{"compound": "Zn6NSbBi2", "space_group": "Fm-3m", "method": "r²SCAN", "remark": "doubtful", "electronic density of states near the Fermi level (within about 0.2 eV) [states/eV per atom]": 0.418}
{"compound": "FeCl4", "space_group": "I-42m", "method": "HSE06+D3(BJ)", "computed bandgap energy [eV]": 0.00}
{"compound": "Ba2CN2H2", "space_group": "P-3m1", "method": "HSE", "computed lowest direct band-gap energy E_dir [eV]": 4.290, "modulus of rigidity (Hill average) [GPa]": 11.53, "Young's modulus (Voigt–Reuss–Hill average) [GPa]": 31.53, "c11 [GPa]": 64.17, "c12 [GPa]": 25.00, "c13 [GPa]": 27.21}
{"compound": "SbGaO2S", "space_group": "P4mm", "method": "GGA-PBEsol", "c13 [GPa]": 59.16, "c33 [GPa]": 137.3, "c44 [GPa]": 2.55, "ν_VRH": 0.397}
{"compound": "Cu2MnSiS3Se", "space_group": "Cm", "method": "r²SCAN", "V/N [Å3/atom]": 19.1}
{"compound": "Co₂ZrAs₂", "space_group": "#164", "method": "HSE", "electronic density of states near the Fermi level (within about 0.2 eV) [states/eV per atom]": 0.397}
{"compound": "Ni₃Fe₂V", "space_group": "#123", "system": "+1.6% (001) biaxial strain", "method": "PBEsol+DMFT", "largest persistent d-electron local moment in the paramagnet [μB]": 2.186, "largest instantaneous d-shell magnetic moment [μB]": 2.562}
{"compound": "Bi₂SbS", "space_group": "#166", "method": "RPA@r2SCAN", "E_form [eV/atom]": -0.06}
{"compound": "AgMg₂BaSi", "space_group": "#107", "method": "GGA-PBEsol", "E_form [eV/atom]": -0.31}
{"compound": "Sn₃O₄ (tritin tetroxide)", "space_group": "#14", "system": "[001] axis strained uniaxially by -0.75%", "method": "AK13", "hole effective mass (harmonic mean over directions) [m₀]": 3.138}
{"compound": "Ru₂CaBa₃Se₉", "space_group": "#164", "method": "HSE", "computed bandgap energy [eV]": 0.00}
{"compound": "MoPbF₆", "space_group": "#149", "system": "under uniaxial strain of +3% in the [0001] direction, other dimensions fixed", "method": "GGA-PBEsol", "max. atomic spin moment m_s [μB]": 1.644, "ΔE vs. the undeformed cell [meV per atom]": 2.005, "applied uniaxial stress (σ > 0 for tension) [GPa]": 1.813}
{"compound": "Ga₅InTe₃Se₃", "space_group": "#8", "method": "PET-OMat-S+D3(BJ) (machine-learned potential)", "lowest optical-branch frequency at the BZ center (negative for an imaginary mode) [1/cm]": 38.51}
{"compound": "ZnHg6Te7", "space_group": "R3m", "method": "PET-OMAD-S (machine-learned potential)", "E_form [eV/atom]": -0.16}
{"compound": "Sr2In6Ge", "space_group": "P-3m1", "method": "r²SCAN", "electronic density of states near the Fermi level (within about 0.2 eV) [states/eV per atom]": 0.454, "modulus of rigidity (Hill average) [GPa]": 17.91, "Young's modulus (Voigt–Reuss–Hill average) [GPa]": 47.11, "c11 [GPa]": 65.67, "c12 [GPa]": 29.72, "c13 [GPa]": 31.83}
{"compound": "InZn₂Gd₂", "space_group": "#127", "method": "HSE12s", "V/N [Å3/atom]": 23.9}